tetragonal LiBPbO₄ [I4̄, no. 82] was studied in SevenNet-0 (machine-learned potential), where its elastic modulus C44 equals 31.04 GPa, its Voigt-Reuss-Hill Poisson ratio ν_VRH equals 0.293, its v_L (polycrystal) equals 4.037 km s⁻¹, its polycrystalline shear wave velocity equals 2.184 km s⁻¹ and its θ_D from elastic constants equals 314.8 K.